HfWCN [P4/mmm], on the lattice of HfNbCN
functional: r²SCAN
density of electronic states g(E) within roughly 0.2 eV on either side of the Fermi level: 0.420 states/eV per atom
average electron speed at the Fermi level: 7.054 10⁵ m/s

ordered Hf<sub>0.5</sub>Zr<sub>0.5</sub>Se<sub>1.5</sub>Te<sub>0.5</sub> [P3m1]
functional: r²SCAN+rVV10
density of electronic states g(E) within roughly 0.2 eV on either side of the Fermi level: 0.137 states/eV per atom

Nb1 O6 Pb2 Sn1 [P4/mmm]
functional: PBE
density of electronic states g(E) within roughly 0.2 eV on either side of the Fermi level: 0.368 states/eV per atom

N5 Nb2 Ti3 [I4/mmm], +3% axial strain along [100] at fixed cross-section
functional: LDA
density of electronic states g(E) within roughly 0.2 eV on either side of the Fermi level: 0.451 states/eV per atom
E(ε) − E(0): 14.90 meV per atom
uniaxial stress σ (positive in tension): 15.57 GPa